Simulation summary

1. Fe3 Ni4 (I4/mmm): r2SCAN meta-GGA atomic volume 11.2 Å³/atom
2. Bi2 C2 O13 Rb4 Si2 (C2): r²SCAN+rVV10 atomic volume 15.3 Å³/atom